a-InGaZnO4 (6.9 OH/nm²), C atom (bonded to H, 2 C and Hf; one of 5 alike) of intact adsorbed HfCp(NMe2)3, θ = 0.86 nm⁻² | HSE06 ΔSCF on r²SCAN+rVV10 geometries (remark: its lab check passed, but had no case like this; one small patch, and a learned potential made the glass; the surface is metastable, as it has a lower form) | C 1s binding energy (referenced to the vacuum level of the adsorbate-free surface, calibrated to one measured line) 289.67 eV